Simulation summary

When a Zn atom (bonded to 4 O and 1 H; to 3 O without the defect; 1.78 Å from the defect) at an O vacancy with one H 2.1 Å away (charge -1; as H on metal; the missing O was bonded to 2 Ga and 1 Zn; the metals nearest to the vacant site are Ga at 1.4 Å, Ga at 1.4 Å, Zn at 2.1 Å, In at 3.1 Å and Zn at 3.1 Å) in amorphous indium gallium zinc oxide with an atomic ratio of In:Ga:Zn = 1:1:2 is calculated with r2SCAN (remark: such values missed their lab check; a learned potential made the glass; metals trap two of the electrons, and in HSE06 such forms are almost never as stable as charge +1; the sign means little, as η is near 1), the ⁶⁷Zn quadrupolar coupling constant C_Q is -22.9 MHz and the electric field gradient asymmetry parameter is 0.93.

When a Zn atom (bonded to 4 O; 3.37 Å from the defect) at interstitial H (charge -1; as H on metal; nearest metals Ga at 1.6 Å, In at 2.1 Å, In at 2.9 Å, Zn at 3.4 Å and Ga at 3.7 Å) in amorphous indium gallium zinc oxide with an atomic ratio of In:Ga:Zn = 2:1:3 is calculated with r2SCAN (remark: such values missed their lab check; a learned potential made the glass; usually not the lowest form at this charge; includes a lasting rearrangement of the glass), the ⁶⁷Zn quadrupolar coupling constant C_Q is 26.8 MHz and the electric field gradient asymmetry parameter is 0.26.

We ran LAK on r2SCAN geometries on a Zn atom (bonded to 4 O; 3.85 Å from the defect) (the lower in coupling of 2 such) at an O vacancy (charge 0; the missing O was bonded to 4 Zn; nearest metals Zn at 1.3 Å, Zn at 1.7 Å, Zn at 1.8 Å, Zn at 2.9 Å and Zn at 3.5 Å) in a-GaZnO (Ga:Zn = 1:5) (remark: such values missed their lab check; a learned potential made the glass) and found that its ⁶⁷Zn quadrupolar coupling constant C_Q is 19.5 MHz.

When a Zn atom (with a share of the trapped electrons; neighbours O at 1.98, 2.04 and 2.09 Å; nearest metal Ga at 2.35 Å; 1.25 Å from the defect) at an O vacancy with one H 4.1 Å away (charge -1; as H on metal; the missing O was bonded to 2 Ga and 1 Zn; the metals nearest to the vacant site are Zn at 1.3 Å, Ga at 1.4 Å, Ga at 2.5 Å, Ga at 3.3 Å and Ga at 3.7 Å) in a-GaZnO (Ga:Zn = 2:1) is calculated with r2SCAN (remark: such values missed their lab check; a learned potential made the glass; metals trap two of the electrons; includes a lasting rearrangement of the glass), the ⁶⁷Zn quadrupolar coupling constant C_Q is -25.8 MHz and the electric field gradient asymmetry parameter is 0.35.

When a Zn atom (bonded to 4 O; 3.09 Å from the defect) at an O vacancy (charge +2; the missing O was bonded to 1 In, 1 Ga and 2 Zn; nearest metals Ga at 2.3 Å, Zn at 2.3 Å, Zn at 2.5 Å, In at 2.6 Å and Zn at 3.1 Å) in amorphous indium gallium zinc oxide with an atomic ratio of In:Ga:Zn = 3:2:1 is calculated with HSE06 on r2SCAN geometries (remark: such values missed their lab check; a learned potential made the glass), the ⁶⁷Zn quadrupolar coupling constant C_Q is 28.4 MHz.

We ran HSE06 on r2SCAN geometries on a Zn atom (bonded to 4 O; to 5 O without the defect; 2.44 Å from the defect) at interstitial H (charge +1; as a hydroxyl; nearest metals Zn at 2.4 Å, Zn at 2.5 Å, Zn at 2.5 Å, Zn at 2.6 Å and Zn at 2.6 Å) in a-InZnO (In:Zn = 1:5) (remark: such values missed their lab check; a learned potential made the glass; includes a lasting rearrangement of the glass) and found that its ⁶⁷Zn quadrupolar coupling constant C_Q is 20.2 MHz.

When a Zn atom (neighbours O at 1.89, 2.02, 2.03 and 2.05 Å; nearest metal In at 2.77 Å; 1.33 Å from the defect) at an O vacancy (charge +2; the missing O was bonded to 3 In and 1 Zn; nearest metals Zn at 1.3 Å, In at 2.3 Å, In at 2.4 Å, In at 2.9 Å and Zn at 3.2 Å) in a-InZnO (In:Zn = 5:1) is calculated with HSE06 on r2SCAN geometries (remark: such values missed their lab check; a learned potential made the glass; includes a lasting rearrangement of the glass), the ⁶⁷Zn quadrupolar coupling constant C_Q is -25.4 MHz and the electric field gradient asymmetry parameter is 0.30.

When a Zn atom (bonded to 4 O; 3.59 Å from the defect) at an O vacancy holding two H (charge +2; as one H on metal and a hydroxyl; the missing O was bonded to 2 In and 1 Zn; nearest metals Zn at 1.9 Å, In at 2.0 Å, In at 2.0 Å, In at 3.2 Å and Zn at 3.9 Å) in a-InZnO (In:Zn = 1:2) is calculated with r2SCAN (remark: such values missed their lab check; a learned potential made the glass), the ⁶⁷Zn quadrupolar coupling constant C_Q is 36.3 MHz and the electric field gradient asymmetry parameter is 0.48.

We ran HSE06 on r2SCAN geometries on a Zn atom (bonded to 3 O; to 4 O without the defect; 2.68 Å from the defect) at an O vacancy holding one H (charge -1; as H on metal; the missing O was bonded to 1 Ga and 3 Zn; nearest metals Zn at 1.9 Å, Zn at 2.0 Å, Ga at 2.1 Å, Zn at 2.7 Å and Ga at 2.8 Å) in amorphous indium gallium zinc oxide with an atomic ratio of In:Ga:Zn = 1:3:6 (remark: such values missed their lab check; a learned potential made the glass; metals trap two of the electrons, and in HSE06 such forms are almost never as stable as charge +1) and found that its ⁶⁷Zn quadrupolar coupling constant C_Q is 52.5 MHz.

We ran HSE06 on r2SCAN geometries on a Zn atom (bonded to 4 O; 3.43 Å from the defect) at an O vacancy holding one H (charge -1; as H on metal; the missing O was bonded to 2 In and 2 Zn; nearest metals Zn at 1.9 Å, In at 1.9 Å, Zn at 2.1 Å, In at 2.4 Å and Zn at 2.7 Å) in a-InZnO (In:Zn = 1:3) (remark: such values missed their lab check; a learned potential made the glass; it may ionize in a larger cell; metals trap two of the electrons, and in HSE06 such forms are almost never as stable as charge +1) and found that its ⁶⁷Zn quadrupolar coupling constant C_Q is -33.7 MHz.

When a Zn atom (bonded to 4 O; 3.63 Å from the defect) at an O vacancy with one H 4.0 Å away (charge -1; as H on metal; the missing O was bonded to 1 In, 1 Ga and 1 Zn; the metals nearest to the vacant site are Ga at 1.4 Å, In at 1.7 Å, Zn at 2.2 Å, Zn at 3.3 Å and In at 3.5 Å) in amorphous-phase InGaZnO4 is calculated with LAK on r2SCAN geometries (remark: such values missed their lab check; a learned potential made the glass; metals trap two of the electrons, and in HSE06 such forms are almost never as stable as charge +1), the ⁶⁷Zn quadrupolar coupling constant C_Q is -22.5 MHz.

We ran HSE06 on r2SCAN geometries on a Zn atom (bonded to 4 O; 3.66 Å from the defect) at an O vacancy holding one H (charge -1; as H on metal; the missing O was bonded to 3 Ga and 1 Zn; nearest metals Ga at 1.6 Å, Ga at 1.7 Å, Ga at 2.3 Å, Zn at 2.6 Å and Ga at 3.4 Å) in a-GaZnO (Ga:Zn = 5:1) (remark: such values missed their lab check; a learned potential made the glass; metals trap two of the electrons) and found that its ⁶⁷Zn quadrupolar coupling constant C_Q is -17.7 MHz.

We ran LAK on r2SCAN geometries on a Zn atom (bonded to 4 O at 1.93 to 2.02 Å) in amorphous indium gallium zinc oxide with an atomic ratio of In:Ga:Zn = 5:1:6 (defect-free, quenched sample 6) (remark: such values missed their lab check; a learned potential made the glass) and found that its ⁶⁷Zn quadrupolar coupling constant C_Q is 18.8 MHz.

When a Zn atom (bonded to 5 O; to 4 O without the defect; 2.69 Å from the defect) at interstitial H (charge -1; as a hydroxyl; nearest metals Zn at 2.3 Å, Zn at 2.4 Å, Zn at 2.6 Å, Zn at 2.7 Å and Ga at 3.0 Å) in a-GaZnO (Ga:Zn = 1:2) is calculated with LAK on r2SCAN geometries (remark: such values missed their lab check; a learned potential made the glass; metals trap two of the electrons, and in HSE06 such forms are almost never as stable as charge +1; includes a lasting rearrangement of the glass), the ⁶⁷Zn quadrupolar coupling constant C_Q is 9.1 MHz.

When a Zn atom (bonded to 4 O; 3.74 Å from the defect) at an O vacancy holding one H (charge -1; as H on metal; the missing O was bonded to 2 Ga and 1 Zn; nearest metals Ga at 1.5 Å, Ga at 1.7 Å, Zn at 2.3 Å, Ga at 3.2 Å and Ga at 3.3 Å) in amorphous indium gallium zinc oxide with an atomic ratio of In:Ga:Zn = 1:3:2 is calculated with r2SCAN (remark: such values missed their lab check; a learned potential made the glass; metals trap two of the electrons, and in HSE06 such forms are almost never as stable as charge +1), the ⁶⁷Zn quadrupolar coupling constant C_Q is -32.4 MHz and the electric field gradient asymmetry parameter is 0.45.

When a Zn atom (bonded to 4 O; 2.69 Å from the defect) at interstitial H (charge +1; as a hydroxyl; nearest metals Ga at 2.4 Å, Zn at 2.7 Å, Ga at 2.8 Å, Zn at 2.8 Å and Ga at 3.4 Å) in amorphous Ga-Zn oxide (Ga:Zn = 1:1) is calculated with HSE06 on r2SCAN geometries (remark: such values missed their lab check; a learned potential made the glass; the sign means little, as η is near 1), the ⁶⁷Zn quadrupolar coupling constant C_Q is -26.8 MHz.